First-principles data

compound, space group, system, theory, remark, result, experimental value
gadolinium cuprate, I4/mmm, -, r2SCAN, -, highest spin moment of any atom 6.747 Bohr magnetons, -
ordered Hf1.5Zr0.5N, Amm2, at p = 20 GPa, TPSS, -, DOS near E_F (about ±0.2 eV) 0.415 states/eV per atom, -
ordered TiNCl0.5Br0.5, Pmm2, -, PBE+D3(BJ), doubtful, static k value 83.0, -
HfSi3C2Ge2, R3m, -, PBEsol, doubtful, DOS near E_F (about ±0.2 eV) 0.382 states/eV per atom, -
Zr2V6PbO18, P-1, -, PBE+U, -, enthalpy of formation -2.51 eV/atom, -
NiFe, R-3m, "under uniaxial strain of +2% in the [11-20] direction, other dimensions fixed", PBE, -, DOS near E_F (about ±0.2 eV) 0.892 states/eV per atom; mean Fermi velocity ⟨v_F⟩ 3.448 10⁵ m/s; spin polarization near the Fermi level -54.63 %; highest spin moment of any atom 2.483 Bohr magnetons, "unstrained Fe0.5Ni0.5 (alloy, Fm-3m): ordered moment 2.54 μB (single crystal, for Fe, 300 K, disordered, neutron scattering)"
WTa3STe7, Pm, -, rev-vdW-DF2, -, enthalpy of formation -0.32 eV/atom, -
BaPbTi2O6, P4/mmm, -, WC, -, theoretical min. direct gap 1.927 eV, -
zinc-blende Sn0.5Ge0.5, -, -, PBEsol, -, volume 28.6 A^3/atom, -
beta-tin nitride, -, -, r2SCAN, -, effective mass of electrons 0.11 m_0, -
cubic molybdenum hexafluoride, Im-3m, -, LDA, doubtful, effective mass of electrons 6.13 m_0, -
LiV2O4, Fd-3m, "-4.5% uniaxial strain along [001], other dimensions held", CHGNet 0.3.0 (machine-learned potential), -, "total energy per atom referenced to zero strain 5.487 meV/atom; uniaxial stress (+ tensile, − compressive) -4.231 GPa", -